| Compound | Symmetry | System | Method | Remark | Result | experiment |
|---|---|---|---|---|---|---|
| η2-CuAl | C2/m | (51-1) surface | r²SCAN | - | work function Φ 4.67 eV | - |
| monoclinic BiVO4 (010) covered by trigonal Ge2Sb2Te5 (0001) | - | - | r2SCAN+rVV10 | - | interface separation energy 0.325 J/m2; minimum distance across the interface d_min 3.11 Å; interface dipole barrier -0.528 eV | - |
| interface between Cu (111) and baddeleyite-type ZrO2 (001) | - | - | r2SCAN+rVV10 | this method failed a lab check: a work of adhesion's change between two substrates | work of interfacial separation per unit area 1.05 J/m2; min(W_sep, 2γ_metal) 1.05 J/m2; wetting angle 116 deg | Cu on ZrO2: work of adhesion = 0.65 J/m² (liquid metal) |
| interface between TiAl (101) and polar orthorhombic hafnia-type HfO2 (110) | - | - | r2SCAN+rVV10 with HSE06 band edges | - | Schottky barrier height for electrons 1.86 eV | - |
| orthorhombic TiSi (001) contact to hexagonal CdS (11-20) | - | - | r2SCAN+rVV10 with HSE06 band edges | this method failed a lab check: a barrier's change between two metals on one substrate | Schottky barrier height for electrons -0.0177 eV; Schottky barrier height for holes 2.21 eV | - |
| a-ZrO2 covered by Pt3Ca | - | - | r²SCAN | a learned potential made the glass; this method failed a lab check: effective work function on HfO₂ | EWF 4.13 eV | - |
| Cr(110) on CaZrO3(001) (orthorhombic perovskite structure) | - | - | r2SCAN+rVV10 | - | interfacial separation 1.45 Å | - |
| Pbam PbZrO3(100) on P213 ZrOS(110), fit 2 | - | - | r2SCAN+rVV10 with HSE06 band edges | - | band offset VBM(PbZrO3) − VBM(ZrOS) 0.612 eV; band offset CBM(PbZrO3) − CBM(ZrOS) 0.663 eV | - |
| cubic TmAu (111) contact to cubic SrS (100) | - | - | r2SCAN+rVV10 with HSE06 band edges | this method failed a lab check: a barrier's change between two metals on one substrate; 4f levels left out | Schottky barrier height for electrons 0.245 eV; Schottky barrier height for holes 3.17 eV | - |
| P63/mcm Nb5N6(10-12) on P-6m2 WC(11-20) | - | - | r2SCAN+rVV10 | - | interface separation energy 3.24 J/m2; minimum distance across the interface d_min 2.04 Å; contact potential difference Φ(Nb5N6) − Φ(WC) -1.32 eV | - |
| tetragonal SnO2 (101) covered by cubic BeS (110), coincidence cell 3 | - | - | r2SCAN+rVV10 | - | interface separation energy 2.02 J/m2; minimum distance across the interface d_min 1.51 Å; interface dipole barrier -0.117 eV | - |
| Pnma CaMnO3(010) on P4/nmm WO3(001) | - | - | r2SCAN+rVV10 | - | interface separation energy 0.615 J/m2; minimum distance across the interface d_min 1.95 Å; interface dipole barrier 0.288 eV | - |